DFT results

| Compound | Space group | Theory | Remark | Result |
|---|---|---|---|---|
| C6H8MnN2O4S | Cmcm | r²SCAN+rVV10 | - | calculated hydrostatic deformation potential of the lowest direct gap (dE/d ln V) 5.62 eV; d ln μ/d ln V of the magnetic moment μ -0.02; bulk modulus −V(∂P/∂V) 26.7 GPa |
| LuBiO3 | R3c | DFT-r2SCAN | - | calculated hydrostatic deformation potential of the lowest direct gap (dE/d ln V) 2.01 eV; bulk modulus −V(∂P/∂V) 56.3 GPa |
| NaHgPO4 | Cmcm | DFT-r2SCAN | - | calculated hydrostatic deformation potential of the lowest direct gap (dE/d ln V) -2.32 eV; bulk modulus −V(∂P/∂V) 67.1 GPa |
| WMo2Se4S2 | P3m1 | r²SCAN+rVV10 | - | calculated hydrostatic deformation potential of the lowest direct gap (dE/d ln V) -0.98 eV; bulk modulus −V(∂P/∂V) 35.1 GPa |
| SrFe3O(PO4)3 | P21/m | r²SCAN+U | - | calculated hydrostatic deformation potential of the lowest direct gap (dE/d ln V) -3.18 eV; d ln μ/d ln V of the magnetic moment μ 0.05; bulk modulus −V(∂P/∂V) 88.1 GPa |
| AgBiSe2 | Fdd2 | r²SCAN+rVV10 | - | calculated hydrostatic deformation potential of the lowest direct gap (dE/d ln V) 5.33 eV; bulk modulus −V(∂P/∂V) 45.4 GPa |
| CrBe2 | P6_3/mmc | DFT-r2SCAN | - | calculated hydrostatic deformation potential of the lowest direct gap (dE/d ln V) 1.10 eV; d ln μ/d ln V of the magnetic moment μ 1.30; bulk modulus −V(∂P/∂V) 123 GPa |
| Sr2BiFeO6 | I4/m | r²SCAN+U | - | calculated hydrostatic deformation potential of the lowest direct gap (dE/d ln V) -3.28 eV; d ln μ/d ln V of the magnetic moment μ 0.00; bulk modulus −V(∂P/∂V) 146 GPa |
| CsNdP4O12 (cesium neodymium tetraphosphate) | P2_1 | DFT-r2SCAN | 4f levels left out | calculated hydrostatic deformation potential of the lowest direct gap (dE/d ln V) -2.03 eV; bulk modulus −V(∂P/∂V) 50.3 GPa |
| CuScSnS3 | Cmc2_1 | DFT-r2SCAN | - | calculated hydrostatic deformation potential of the lowest direct gap (dE/d ln V) -0.33 eV; bulk modulus −V(∂P/∂V) 44.4 GPa |
| BaPdTe | I4_1md | r²SCAN+rVV10 | - | calculated hydrostatic deformation potential of the lowest direct gap (dE/d ln V) -2.88 eV; bulk modulus −V(∂P/∂V) 58.8 GPa |
| Sc2W3O12 (scandium tungstate) | P2/c | DFT-r2SCAN | - | calculated hydrostatic deformation potential of the lowest direct gap (dE/d ln V) -0.51 eV; bulk modulus −V(∂P/∂V) 132 GPa |